When K2SnF6 (space group P-31m) is calculated with AM05 (remark: doubtful: it includes the strain energy of another functional's geometry), the enthalpy of formation is -2.71 eV atom⁻¹.
We ran DFT (LDA) on KCdSbBr3Cl3 (space group P1) (remark: doubtful: it relaxed to a cell whose proportions differ from the given one's by over 8%) and found that its enthalpy of formation is -1.31 eV atom⁻¹.
When Zr2NiSn (space group P21/m) is calculated with MACE-MPA-0 (machine-learned potential), the enthalpy of formation is -0.45 eV atom⁻¹.
We ran DFT-HSE06 on orthorhombic Ca2Y2AgAuSe2Te4 (space group Amm2) (remark: doubtful: it includes the strain energy of another functional's geometry) and found that its enthalpy of formation is -1.41 eV atom⁻¹.
We ran r2SCAN+SOC on monoclinic In2AlGaSbAs3 (space group Cm) and found that its enthalpy of formation is -0.38 eV atom⁻¹.
We ran GAM on monoclinic Au2Ga2S3Se (space group C2) and found that its enthalpy of formation is -0.34 eV atom⁻¹.
We ran GAM on rhombohedral Cs2Ge2O3 (space group R-3m) and found that its enthalpy of formation is -1.28 eV atom⁻¹.
We ran DFT-PBEsol on HfTi3Ga4Sb4 (space group I4mm) and found that its enthalpy of formation is -0.37 eV atom⁻¹.
We ran DFT-PBEsol on BaNiIn (space group P-6m2) and found that its enthalpy of formation is -0.13 eV atom⁻¹.
We ran r2SCAN-L on tetragonal Ta-Hf-Ru compound Ta2Hf2Ru (space group I4/mmm) (remark: doubtful: it includes the strain energy of another functional's geometry) and found that its enthalpy of formation is -0.11 eV atom⁻¹.
We ran r2SCAN+SOC on trigonal sodium thorium phosphide (Na2ThP2) (space group P-3m1) and found that its enthalpy of formation is -1.05 eV atom⁻¹.
We ran PET-OMAD-S (machine-learned potential) on CdZn2S2Se (space group R3m) and found that its enthalpy of formation is -0.68 eV atom⁻¹.
When monoclinic indium tin oxide (In4SnO8) (space group C2/m) is calculated with MACE-MPA-0 (machine-learned potential), the enthalpy of formation is -1.70 eV atom⁻¹.
When monoclinic barium strontium aluminum arsenide (Ba2SrAl2As4) (space group C2/m) is calculated with OFR2, the enthalpy of formation is -1.06 eV atom⁻¹.
We ran MS-B86bl on rhombohedral Cd3HgS3Se (space group R3m) and found that its enthalpy of formation is -0.45 eV atom⁻¹.
We ran GAM on tetragonal Ca-Cu-In compound CaCu2In (space group P4/mmm) and found that its enthalpy of formation is 0.04 eV atom⁻¹.
We ran DFT-r2SCAN on orthorhombic cesium potassium lithium chloride (CsKLi2Cl4) (space group Cmmm) and found that its enthalpy of formation is -1.91 eV atom⁻¹.
We ran PET-OMAD-S+D3(BJ) (machine-learned potential) on trigonal Cd2Al2Se3Te2 (space group P-3m1) and found that its enthalpy of formation is -0.45 eV atom⁻¹.
When rhombohedral yttrium aluminum nitride (Y3AlN4) (space group R3m) is calculated with BLYP, the enthalpy of formation is -1.42 eV atom⁻¹.
We ran MACE-MPA-0 (machine-learned potential) on hexagonal Mg-Sc-Rh compound MgScRh (space group P-62m) and found that its enthalpy of formation is -0.60 eV atom⁻¹.
We ran DFT-r2SCAN on rhombohedral GaAl4P4As (space group R3m) and found that its enthalpy of formation is -0.68 eV atom⁻¹.
We ran r2SCAN+D3(BJ) on TiAs2S6 (space group R3) and found that its enthalpy of formation is -0.52 eV atom⁻¹.
When tetragonal InB2AlN4 (space group I-4) is calculated with RPA@r2SCAN, the enthalpy of formation is -0.71 eV atom⁻¹.
We ran r2SCAN+D3(BJ)-ATM on RbScC2S4O2 (space group P-1) (remark: doubtful: it includes the strain energy of another functional's geometry) and found that its enthalpy of formation is -1.18 eV atom⁻¹.
When BaLaCu4 (space group P6/mmm) is calculated with PET-OMat-S (machine-learned potential), the enthalpy of formation is -0.12 eV atom⁻¹.
We ran DFT-PBEsol on tetragonal Sc-Hf-Zr-Co compound Sc4HfZrCo6 (space group I4/mmm) and found that its enthalpy of formation is -0.37 eV atom⁻¹.
We ran DFT-HSE06 on monoclinic K6Ag2IBr3 (space group C2) and found that its enthalpy of formation is -1.17 eV atom⁻¹.
When tetragonal niobium palladium silicide (NbPdSi) (space group I4mm) is calculated with DFT-HSE06 (remark: doubtful: it includes the strain energy of another functional's geometry), the enthalpy of formation is -0.52 eV atom⁻¹.
We ran DFT-PBEsol on orthorhombic strontium tantalum oxide (SrTa2O6) (space group Pbam) and found that its enthalpy of formation is -3.06 eV atom⁻¹.
We ran rev-vdW-DF2 on GeC2O4 (space group C2/c) (remark: doubtful: it includes the strain energy of another functional's geometry) and found that its enthalpy of formation is -1.20 eV atom⁻¹.
When orthorhombic MgHg3S2Se2 (space group Fmm2) is calculated with DFT-r2SCAN, the enthalpy of formation is -0.56 eV atom⁻¹.
We ran DFT-PBEsol on tetragonal V-Cr compound V2Cr3 (space group I4/mmm) and found that its enthalpy of formation is -0.09 eV atom⁻¹.